First-principles data

1. orthorhombic ordered Ta$_{0.5}$Nb$_{0.5}$N (Pmm2): RPBE V/N 11.2 Å³ per atom